We ran r2SCAN on a sheet of Hf3TeSeS4 and found that its IP is 6.08 eV.

When a 2D slab of As5P is calculated with r2SCAN (remark: doubtful: it relaxed to a cell whose proportions differ from the given one's by over 8%), the IP is 4.84 eV.

We ran r2SCAN on a 2D slab of SnSe (+3% biaxial strain in its plane) (remark: doubtful: it relaxed to a cell whose proportions differ from the given one's by over 8%) and found that its IP is 5.06 eV.

We ran MS2 on a 2D slab of InSbGeTe4 (remark: doubtful) and found that its IP is 4.79 eV.

When a 2D slab of ordered W0.5Mo0.5O3 is calculated with TASK (remark: doubtful), the IP is 8.66 eV.

When a 2D slab of SnGeS3 (+1% biaxial strain in its plane) is calculated with HSE06@PBE, the IP is 6.27 eV.

We ran LDA on a 2D slab of PbI2 and found that its IP is 6.38 eV.

We ran vdW-DF3-opt2 on a 2D slab of ordered SnSe0.5Te0.5 and found that its IP is 4.48 eV.

When a 2D slab of ZrSSe is calculated with PBEsol (remark: doubtful), the IP is 6.46 eV.

We ran HSE06@PBE on a sheet of Sb2S3 and found that its IP is 5.96 eV.

We ran SCAN on a 2D slab of GeBiSbTe4 (+2.4% biaxial strain in its plane) (remark: doubtful) and found that its IP is 5.46 eV.

When a 2D slab of InSbSiTe4 is calculated with LDA (remark: doubtful), the IP is 4.71 eV.

When a 2D slab of BiInSnTe4 (+2% uniaxial strain along a shortest lattice vector) is calculated with HSEsol (remark: doubtful), the IP is 5.06 eV.

We ran r2SCAN on a 2D slab of Ge2Bi2Se5 and found that its IP is 5.63 eV.

We ran HSE12 on a 2D slab of NbSe2Cl2 (-1% uniaxial strain in its plane, at right angles to a shortest lattice vector) and found that its IP is 6.14 eV.

When a 2D slab of Ga2InTeSe2 is calculated with r2SCAN (remark: doubtful), the IP is 5.49 eV.

When a sheet of SnSeTe (+3% biaxial strain in its plane) is calculated with r2SCAN+rVV10, the IP is 5.99 eV.

When a 2D slab of GaB3N2P2 (+1% uniaxial strain in its plane, at right angles to a shortest lattice vector) is calculated with PBEsol, the IP is 5.12 eV.

We ran HSE06@PBE on a 2D slab of BiOBr and found that its IP is 7.93 eV.

We ran WC on a 2D slab of MgCl2 (+0.5% biaxial strain in its plane) and found that its IP is 8.30 eV.

When a 2D slab of CuCl2 (-2.4% uniaxial strain in its plane, at right angles to a shortest lattice vector) is calculated with PBEsol, the IP is 6.43 eV.

We ran revTPSS on a 2D slab of Ge2Bi2S5 and found that its IP is 5.88 eV.

When a 2D slab of HfSn2S6 is calculated with rSCAN, the IP is 7.04 eV.

When a 2D slab of PbSnSe2 (on the lattice of SnHgSe2) is calculated with r2SCAN (remark: doubtful), the IP is 5.63 eV.